Simulation summary

BCl3 adsorption on Si(100)-2×1 with a single F on each atom of every dimer, coverage 0.85 per nm², reacted: split into BFCl2 (with F from the surface, unbound) and Cl (on Si), 1 B-Cl bond opened | ωB97M-V//r2SCAN+rVV10 (remark: not checked against measurements; other products may be lower) | adsorption energy of the reacted state relative to the gas-phase molecule (negative if exothermic): -0.78 eV
cubic W (space group Im-3m), interstitial N (N_i), energetically preferred site, N with 6 neighboring W | r2SCAN | energy quantum of the softest of the three localised nitrogen vibrations with the host held fixed: 46 meV | second-lowest of the three local vibrational mode energies of N (host atoms fixed): 46 meV | highest of the three localised-mode energies of nitrogen (frozen host): 115 meV
HBr adsorbed on bare CoSi2(111), ending in a Si-Co-Si trilayer, coverage 0.91 per nm², reacted: split into Br (on Co and Si) and H (on Co), 1 Br-H bond opened | rev-vdW-DF2 (remark: not checked against measurements; other products may be lower) | adsorption energy of the reacted state relative to the gas-phase molecule (negative if exothermic): -1.68 eV
gaseous AlMe2(nBu)⁺, doublet, cation of: butyldimethylaluminium | ωB97X-D3(BJ) | shortest center-to-ligand Al-C distance: 1.924 Å | longest center-to-ligand Al–C distance: 2.258 Å | min ∠C-Al-C: 107 degrees | θ_max(C–Al–C): 140 degrees
gas-phase dissociation InCl2(dmae)⁻ → InCl2⁻ + dmae, dmae: 2-dimethylaminoethoxo | ωB97M-V//ωB97X-D3(BJ) (remark: not checked against measurements) | dissociation energy D_0: 1.94 eV
lithium–gallium neutral-atom pair in isolation, state: lowest found, energy reference: free atoms | scalar-relativistic PBE0 (remark: not checked against measurements) | interaction energy ΔE_int at 2.2 Å: -0.507 eV
intermediate in the gas-phase exchange of ligands between ZrCl4 and Al(C2H5)3 to give Zr(C2H5)Cl3 and Al(C2H5)2Cl, singlet spin state, old bonds retained alongside the new | PBE0-D3(BJ)//ωB97X-D3(BJ) (remark: not checked against measurements) | H − H(separated reactants) at 298 K: -90.0 kJ mol⁻¹
gas-phase reaction MoOF4 + cyclo[OSiH2OSiH2] → MoO(OSiH2OSiH2F)F3, second reactant: a molecular model of a siloxane ring of two Si; surface modeled: silica | transition-state theory with Eckart tunneling on r2SCAN-D4//ωB97X-D3(BJ) (remark: not checked against measurements; overstated, as the saddle lies below the reactants) | log10 of the high-pressure-limit rate constant (cm³ molecule⁻¹ s⁻¹) at 100 °C: -10.9 | log10 of the high-pressure-limit rate constant (cm³ molecule⁻¹ s⁻¹) at 200 °C: -11.6 | log10 of the high-pressure-limit rate constant (cm³ molecule⁻¹ s⁻¹) at 300 °C: -12.1 | log10 of the high-pressure-limit rate constant (cm³ molecule⁻¹ s⁻¹) at 400 °C: -12.4
phosphosilicate glass with one P to eight Si (modelled as Si32P4O74), reaction P-O + HCl → P-Cl + H-O of one molecule with one P-O bond, at one 1.6 Å bond picked for a low transition state, with the attacked P bonded to 4 O, and the leaving O to 2 P at an angle of 133° to the bond | PBE0-D3(BJ) on r2SCAN+rVV10 geometries (remark: the glass is a bond-switching model) | calculated Eg (Γ point, unreacted cell without the molecule): 7.79 eV | calculated supercell band gap at Γ with the unreacted molecule nearby: 7.53 eV | calculated cell bandgap at the Γ point after the reaction: 7.52 eV
Cu substituting for Si at the (114)[1-10] symmetric tilt grain boundary in C11b WSi2, one solute atom per 0.82 nm² | r2SCAN (remark: not checked against measurements) | Rice-Wang change in work of separation per solute atom, solute left in its as-cleaved position (negative if embrittling): 0.90 eV | W_sep(segregated) − W_sep(clean), as-cleaved solute position: 0.18 J/m² | segregation energy at the free surface without solute redistribution after cleavage, zero at a substitutional site in bulk WSi2 (negative = segregates): -0.39 eV
PF2 + O⁻ channel of DEA to gaseous POF2 | ωB97M-V//ωB97X-D3(BJ) (remark: not checked against measurements) | thermochemical onset at 0 K: 3.57 eV
amorphous indium gallium zinc oxide with an atomic ratio of In:Ga:Zn = 1:3:6, O atom (bonded to 1 Ga and 3 Zn; 2.38 Å from the defect) at an O vacancy (charge +2; the missing O was bonded to 1 Ga and 3 Zn; nearest metals Zn at 2.1 Å, Zn at 2.4 Å, Ga at 2.5 Å, Ga at 2.9 Å and Zn at 3.2 Å) | r2SCAN (remark: not checked against measurements; a learned potential made the glass; the structure isn't a minimum in HSE06; includes a lasting rearrangement of the glass; without the cell's charged background, about 0.2 eV higher per unit of positive charge; with the core hole its sign may differ) | initial-state O 1s core-level shift (CLS) from the mean O binding energy in the defect-free film: 0.24 eV | change in the atom's initial-state O 1s binding energy on introducing the defect: 0.07 eV